| crystal | symmetry | system | functional | result |
|---|---|---|---|---|
| VO2F | Cc | (010) surface | r²SCAN | ionization energy 9.3 eV |
| NiO | Fm-3m | temperature: 300, mass of: O, mass: 4.0 | Boltzmann equation in the hybrid HSE06, with O's mass set to 4 | average fractional linewidth Γ/ω at room temperature from the HSE06 phonon BTE with a fictitious mass for one atomic species 1.13 %; off-diagonal share of the phonon thermal conductivity at room temperature in an HSE06 BTE calculation with the mass of one atomic species changed 0.17 %; relative contribution of four-phonon processes to the scattering of heat-carrying modes at room temperature, from the HSE06 Boltzmann transport equation with the atomic mass of one element modified 9.8 %; κL-weighted median phonon MFP at room temperature (HSE06 BTE, one element's atomic mass modified) 163.5 nm |